| Formula | Case | Functional | Remark | Free-surface segregation energy from a substitutional site in bulk CuAl2 (negative if bound) (solute on the TaN fracture surface) [eV] |
|---|---|---|---|---|
| Si substituting for Al at the coincidence interface of Al-terminated θ-CuAl2(001) with Ta-terminated WC-type TaN(0001) | one solute atom per 1.08 nm², matched at 3:15 surface cells, rotated by 15°, TaN strained by 0.1% and -3.7% | DFT-r2SCAN | not checked against measurements; an idealized interface, with no sites tried inside the TaN; may depend strongly on the coverage; the host has moments that may be an artifact; the conductor would break within itself first; the fracture surfaces are metastable | -1.10 |